First-principles data

HfGeO4 (Cmmm), N substituting for O (next to 1 Ge and 2 Hf), 25% N; AM05; M_tot per cell: 1 μ_B; max. atomic spin moment ms: 0.529 μ_B
Co3Zn2O8 (P6_3mc), neutral zinc antisite on the cobalt site (ZnCo), 26-atom cell; PBEsol (remark: doubtful: the moment doesn't fit the electron count, so bands are partly filled on this k-mesh); M_tot per cell: 6.871 μ_B; max. atomic spin moment ms: 0.880 μ_B
WSBr (F-43m), tungsten-site rhenium (ReW), 1 in 8; PBE (remark: doubtful); M_tot per cell: 0.444 μ_B; max. atomic spin moment ms: 0.169 μ_B
PbCl2 (Fm-3m), neutral copper at an interstitial site (Cu_{i}), 24-atom cell; PBEsol; M_tot per cell: 1 μ_B; max. atomic spin moment ms: 0.119 μ_B
ordered Sn0.5Si0.5C (P3m1), tin-site aluminum (AlSn) (site 1 of 3), 1 in 9; HSE06 (remark: doubtful); M_tot per cell: 0.000 μ_B; max. atomic spin moment ms: 0.000 μ_B
CdMnSe2 (Cm), selenium-site sulfur (SSe) (next to 3 Cd and 1 Mn), 1 in 16; PBEsol; M_tot per cell: 0.000 μ_B; max. atomic spin moment ms: 4.018 μ_B
BN (P-6m2), C substituting for N (site 1 of 2), 1 in 18; rSCAN; M_tot per cell: 1 μ_B; max. atomic spin moment ms: 0.311 μ_B
Ba2HfZrO6 (P4/mmm), oxygen-site fluorine (FO) (next to 2 Zr), 1 in 18; PBEsol (remark: doubtful); M_tot per cell: 0.213 μ_B; max. atomic spin moment ms: 0.035 μ_B
InAlN2 (I-42d), Pb substituting for In, under +1.2% of biaxial strain in the (001) plane (on the ordered crystal's own axes), 1 in 8; revTPSS (remark: doubtful); M_tot per cell: 0.111 μ_B; max. atomic spin moment ms: 0.015 μ_B
8H-SiC, carbon-site phosphorus (PC) (site 2 of 4), 3.12% P; HSE06 (remark: doubtful); M_tot per cell: 0.500 μ_B; max. atomic spin moment ms: 0.004 μ_B
MgCdPI (P3m1), neutral P-on-I antisite, under -1% of biaxial strain in the (0001) plane (on the ordered crystal's own axes), 36-atom cell; r²SCAN (remark: doubtful: the moment doesn't fit the electron count, so bands are partly filled on this k-mesh); M_tot per cell: 1 μ_B; max. atomic spin moment ms: 0.075 μ_B
ordered Si0.5Ge2.5N4 (Pm), germanium-site bismuth (BiGe) (site 5 of 5), 1 in 10; MS2 (remark: doubtful: the moment doesn't fit the electron count, so bands are partly filled on this k-mesh); M_tot per cell: 0.572 μ_B; max. atomic spin moment ms: 0.113 μ_B
LiSbSn2O6 (R3), neutral Sn vacancy (site 1 of 2), 30-atom cell; PBE (remark: doubtful); M_tot per cell: 0.125 μ_B; max. atomic spin moment ms: 0.033 μ_B
CsLaS2 (R-3m), neutral sulfur monovacancy (VS), under +2% of biaxial strain in the (0001) plane (on the ordered crystal's own axes), 28-atom cell; PBE+D3(BJ) (remark: doubtful: the moment doesn't fit the electron count, so bands are partly filled on this k-mesh); M_tot per cell: 0.876 μ_B; max. atomic spin moment ms: 0.191 μ_B
Al5InGa2P6As2 (P1), neutral phosphorus monovacancy (VP) (site 3 of 6), 32-atom cell; r²SCAN (remark: doubtful); M_tot per cell: 0.333 μ_B; max. atomic spin moment ms: 0.046 μ_B
ordered Ga0.75Al0.25N (Cmmm), nitrogen-site carbon (CN) (next to 1 Al and 5 Ga), 12.5% C; PBE (remark: doubtful: the moment doesn't fit the electron count, so bands are partly filled on this k-mesh); M_tot per cell: 0.788 μ_B; max. atomic spin moment ms: 0.181 μ_B
Ni3TeO6 (R3), tellurium-site niobium (NbTe), 1 in 4; PBEsol; M_tot per cell: 6.999 μ_B; max. atomic spin moment ms: 1.445 μ_B
thortveitite-type Mg2As2O7, oxygen-site phosphorus (PO) (site 2 of 3), 14.3% P; LDA; M_tot per cell: 1.096 μ_B; max. atomic spin moment ms: 0.461 μ_B
GeSc4Te7 (P-3m1), neutral tellurium monovacancy (VTe) (site 3 of 4), 36-atom cell; LDA (remark: doubtful: the moment doesn't fit the electron count, so bands are partly filled on this k-mesh); M_tot per cell: 0.616 μ_B; max. atomic spin moment ms: 0.144 μ_B
MnBr2 (C2/m), manganese-site silver (AgMn), 1 in 12; rVV10 (remark: doubtful: it relaxed to a cell whose proportions differ from the given one's by over 8%); M_tot per cell: 4.997 μ_B; max. atomic spin moment ms: 4.348 μ_B
Sr3P4 (Cc), phosphorus-site selenium (SeP) (8-fold site), 1 in 16; PBEsol (remark: doubtful); M_tot per cell: 0.330 μ_B; max. atomic spin moment ms: 0.040 μ_B
KSrCO3F (P-6m2), oxygen-site phosphorus (PO), 1 in 18; PW91; M_tot per cell: 1 μ_B; max. atomic spin moment ms: 0.714 μ_B
MnS (R-3m), neutral boron at an interstitial site (B_{i}), 28-atom cell; PBE; M_tot per cell: 2.999 μ_B; max. atomic spin moment ms: 3.900 μ_B
PbFCl-type SrFCl, chlorine-site selenium (SeCl), 1 in 8; PBEsol; M_tot per cell: 1 μ_B; max. atomic spin moment ms: 0.342 μ_B
Mg3NiF8 (P2/m), fluorine-site oxygen (OF) (site 2 of 4), 12.5% O; PBEsol; M_tot per cell: 3 μ_B; max. atomic spin moment ms: 1.747 μ_B
ordered Ge0.375Si0.625 (Amm2), neutral silicon monovacancy (VSi) (next to 4 Si), under +4.5% of biaxial strain in the (001) plane, 32-atom cell; PBEsol (remark: doubtful); M_tot per cell: 0.213 μ_B; max. atomic spin moment ms: 0.023 μ_B
InGaO3 (R32), neutral gallium monovacancy (VGa), 40-atom cell; PBEsol; M_tot per cell: 2.999 μ_B; max. atomic spin moment ms: 0.279 μ_B
cotunnite-type CaH2, neutral hydrogen monovacancy (VH) (4-fold site), 24-atom cell; PW91 (remark: doubtful); M_tot per cell: 1 μ_B; max. atomic spin moment ms: 0.041 μ_B
MgZnO2 (P-4m2), neutral Mg vacancy, 32-atom cell; PBE; M_tot per cell: 2 μ_B; max. atomic spin moment ms: 0.190 μ_B
Si2N2O (Cmc2_1), silicon-site antimony (SbSi), 1 in 12; PBEsol; M_tot per cell: 1 μ_B; max. atomic spin moment ms: 0.213 μ_B
ScGeBi3Te7 (P3m1), neutral Bi vacancy (site 2 of 3), 36-atom cell; r2SCAN+rVV10 (remark: doubtful: the moment doesn't fit the electron count, so bands are partly filled on this k-mesh); M_tot per cell: 0.778 μ_B; max. atomic spin moment ms: 0.107 μ_B
AlGaZnO4 (Imma), zinc-site lithium (LiZn), 1 in 4; PBEsol; M_tot per cell: 0.981 μ_B; max. atomic spin moment ms: 0.102 μ_B